At the optPBE-vdW level, ordered Ba₀.₅Sr₀.₅AuAs (space group P-3m1, trigonal) (superlattice with a 1 + 1 repeat) shows a reflectance at 589 nm of 49.82 %, a refractive index at 589 nm of 4.160, an extinction coefficient at 589 nm of 2.556, a refractive index at 193 nm of 1.617 and an extinction coefficient at 193 nm of 1.679.
According to DFT-HSE06, AgAuCu₂Co₂Sn₂ (space group Pmmm, orthorhombic) (superlattice with a 1 + 1 repeat) has a volume of 14.9 Å³/atom.
At the DFT-PBEsol level, TiNbAl2 (space group P4/mmm) (3 + 3 superlattice) shows a volume of 16.1 Å³/atom.
At the DFT-r2SCAN level, Zr₂GaC (space group R3m, rhombohedral) shows a volume of 17.0 Å³/atom.